Formula  System  Theory  Remark  Silicon partial atomic charge (IAO scheme, ground state) [e]
HfO2/SiO2 gate stack on Si(110)  Si atom (bonded to 3 O at 1.61 to 1.67 Å and 1 Si at 2.31 Å; 1.3 Å from the defect's centre; 1.4 Å into the amorphous SiO2 from the SiO2/HfO2 interface nearest the channel's upper face) at an O vacancy (charge 0; 2.5 Å into the amorphous SiO2 from the Si/SiO2 interface at the channel's upper face) in a stack  HSE06  one small model of the interface  1.34
SiO2 on (001) silicon under 1.5% in-plane biaxial compression  Si atom (bonded to 4 O at 1.61 to 1.62 Å; 5.9 Å into the amorphous SiO2 from the interface) in a stack  HSE06  one small model of the interface  1.85